With r2SCAN+rVV10, we obtain for BiP (C2/m) a shear modulus of 16.2 GPa, a Young's modulus of 42.2 GPa, a Poisson ratio of 0.30, a density of 7.10 g/cm³, a hydrostatic bulk modulus of 32.0 GPa and a universal anisotropy index of 6.5.
Calculations on monoclinic SmTbY<sub>2</sub>N<sub>4</sub> (P2/m, #10) with DFT-r2SCAN yield a distance to the next valence band of 0.00 eV.
Calculations on orthorhombic EuCu<sub>2</sub> (Imma, #74) with DFT-r2SCAN yield a site moments (Eu) of 6.76 μB.
Calculations on rhombohedral YScBiTe (R3m, #160) with r2SCAN+rVV10 yield a nearest neighbours (Sc–Bi) of 2.92 Å, a nearest neighbours (Sc–Te) of 3.02 Å and a nearest neighbours (Y–Bi) of 3.12 Å.
With r2SCAN+rVV10, we obtain for Tl2SrNpSe4 (P2/m) a net moment of 0.00 μB/atom.
With r2SCAN + SOC, we obtain for monoclinic Cd<sub>4</sub>SiS<sub>6</sub> (Cc, #9) a r2SCAN gap with the coupling of 1.97 eV. When it is measured, the band gap is 2.75 eV (monoclinic).
Calculations on monoclinic Na<sub>3</sub>LaY<sub>2</sub>Te<sub>6</sub> (C2/m, #12) with r2SCAN+rVV10 yield a shear modulus of 20.4 GPa, a Young's modulus of 50.7 GPa, a Poisson ratio of 0.24, a density of 4.96 g/cm³, a hydrostatic bulk modulus of 32.2 GPa and a universal anisotropy index of 0.51.
Calculations on monoclinic CuSb(PO<sub>4</sub>)<sub>2</sub> (P2<sub>1</sub>/m, #11) with DFT-r2SCAN yield a largest spin moment within a sphere of 0.69 μB.
With DFT-r2SCAN, we obtain for orthorhombic Mg<sub>3</sub>Ir<sub>8</sub>B<sub>6</sub> (Fmmm, #69) a states at the Fermi level of 0.16 per eV per atom.
With r2SCAN+rVV10, we obtain for orthorhombic Na<sub>3</sub>RaAs<sub>2</sub> (Immm, #71) a nearest neighbours (As–As) of 2.50 Å, a nearest neighbours (Na–Na) of 2.88 Å, a nearest neighbours (Na–As) of 2.93 Å and a nearest neighbours (Ra–As) of 3.47 Å.
With GW (G₀W₀@r2SCAN), we obtain for brownmillerite Sr<sub>2</sub>In<sub>2</sub>O<sub>5</sub> a theoretical band gap of 2.84 eV.
With DFT-r2SCAN, we obtain for KNa2RhF6 (P21/c) a distance to the next valence band of 0.00 eV.
Calculations on monoclinic CaEu<sub>2</sub>NbO<sub>6</sub> (P2<sub>1</sub>/c, #14) with DFT-r2SCAN yield a volume of 13.6 Å³/atom.
With DFT-r2SCAN, we obtain for monoclinic Ba<sub>2</sub>CuIn<sub>3</sub> (Cm, #8) an elastic constant (C44) of 25.2 GPa, an elastic constant (C55) of 11.6 GPa, an elastic constant (C66) of 15.6 GPa, an elastic constant (C15) of -7.8 GPa, an elastic constant (C25) of 5.5 GPa and an elastic constant (C35) of -9.7 GPa.
Calculations on cubic TiNbMoCo (F-43m, #216) with r2SCAN + SOC yield an orbital moments (spins along c, Mo) of -0.002 μB, an orbital moments (spins along c, Co) of 0.050 μB, an orbital moments (spins along a, Mo) of -0.003 μB and an orbital moments (spins along a, Co) of 0.050 μB.
Calculations on orthorhombic SrCaAgGa (Amm2, #38) with DFT-r2SCAN yield a shear modulus of 9.6 GPa, a Young's modulus of 26.1 GPa, a Poisson ratio of 0.36, a density of 4.35 g/cm³, a hydrostatic bulk modulus of 29.9 GPa and a universal anisotropy index of 2.8.